First-principles data

Formula	Space group	Functional	Result
IrOs2O6	P42/mnm	DFT (r2SCAN)	density ρ 11.60 g/cc; energy above the lowest-energy combination of other phases 1 meV/atom; E_coh 5.53 eV per atom; DOS at the Fermi level 0.48 per eV per atom
GeO4Si	C2/c	HSEsol	total magnetic moment per atom 0.00 μB per atom
Ge6Lu2Pt	Cmce	DFT (r2SCAN)	mean atomic volume 19.2 A^3/atom
Ni13OsO14	R-3	r2SCAN+U	K0 215 GPa